r²SCAN gives grain-boundary Ta in fcc Cu, S11 (113)[1-10] symmetric tilt boundary (1 solute atom per 0.85 nm²) (remark: only its sign was checked against measurements) a Rice-Wang embrittlement energy per solute atom, signed negative for embrittlers and positive for cohesion enhancers, solute not redistributed after cleavage of 1.23 eV and a ΔW_sep per unit area, no solute redistribution after cleavage of 0.23 J/m². RPBE gives Si segregant at the Σ3 (112)[1-10] STGB in bcc Mo (1 solute atom per 0.73 nm²) (remark: only its sign in r2SCAN was checked against measurements) a change in ideal work of separation per segregant atom, Rice-Wang thermodynamic model, segregant at its most favourable site on either fracture surface (negative if embrittling) of -1.13 eV. GGA-PBEsol predicts that Mo at the Σ7 (0001) twist boundary in hexagonal close-packed Ru (1 solute atom per 1.33 nm²) (remark: only its sign in r2SCAN was checked against measurements) has a change in ideal work of separation per segregant atom, Rice-Wang thermodynamic model, segregant at its most favourable site on either fracture surface (negative if embrittling) of -0.22 eV. RPBE predicts that Mn at the Σ5 (210)[001] symmetric tilt grain boundary in fcc Rh (one solute atom per 0.81 nm²) (remark: only its sign in r2SCAN was checked against measurements) has a change in ideal work of separation per segregant atom, Rice-Wang thermodynamic model, segregant at its most favourable site on either fracture surface (negative if embrittling) of -0.29 eV. r²SCAN gives Th at the fcc Ir Σ5 (310)[001] symmetric tilt GB (1 solute atom per 0.94 nm²) (remark: only its sign was checked against measurements) a change in ideal work of separation per segregant atom, Rice-Wang thermodynamic model, segregant at its most favourable site on either fracture surface (negative if embrittling) of -1.45 eV and a ΔW_sep per unit area with the solute on its preferred fracture surface, at the most stable site of -0.25 J/m². RPBE gives N at the Mo/β-Si3N4 coincidence phase boundary, (110) plane of Mo against (0001) plane of β-Si3N4 (areal solute density 1/1.05 nm⁻², commensurate 15:2 surface cells, θ = 19.5°, ε(Si3N4) = 3.6%, 1.5%) (remark: the same calculation in r2SCAN missed its lab check; an idealized interface, with no sites tried inside the Si3N4; the fracture surfaces are metastable; includes a transfer of charge that parted faces wouldn't have) a free-surface minus interface segregation energy per solute atom (Rice-Wang, negative = embrittling), with the solute on the Si3N4 fracture surface of 1.90 eV. GGA-PBEsol predicts that S substituting for Ti at the coincidence interface of C54 TiSi2(001) with Ti-terminated TiN(111) (solute density one per 1.38 nm², 7:19 coincidence cell, 4.2° rotation, TiN strained by -3.1% and -3.6%, cell setting with a shortest and c longest) (remark: the same calculation in r2SCAN missed its lab check; an idealized interface, with no sites tried inside the TiN; the host has moments that may be an artifact; the interface was relaxed in a higher electronic state; the conductor would break within itself first) has a free-surface minus interface segregation energy per solute atom (Rice-Wang, negative = embrittling), with the solute on the TiN fracture surface of -2.90 eV. r²SCAN predicts that Cu at the Mo(110)/TiN(111) coincidence interface with N-terminated TiN (areal solute density 1/0.98 nm⁻², commensurate 14:13 surface cells, θ = 0.8°, ε(TiN) = 0.2%, -2.7%) (remark: this method missed its lab check; an idealized interface, with no sites tried inside the TiN; the fracture surfaces are metastable) has a free-surface minus interface segregation energy per solute atom (Rice-Wang, negative = embrittling), with the solute on the TiN fracture surface of -0.93 eV and a change in work of separation per unit area, solute on the TiN fracture surface of -0.15 J/m². rev-vdW-DF2 predicts that interstitial F at the coincidence interface of C54 TiSi2(001) with two sheets of graphene (one solute atom per 0.59 nm², matched at 1:4 surface cells, rotated by 0.1°, graphene strained by -2.8% and -3.4%, with a the shortest axis and c the longest) (remark: the same calculation in r2SCAN missed its lab check; an idealized interface, with no sites tried inside the graphene) has a Rice-Wang work-of-separation change ΔW_sep per segregated atom ending up on the exposed graphene (positive if strengthening) of 2.70 eV.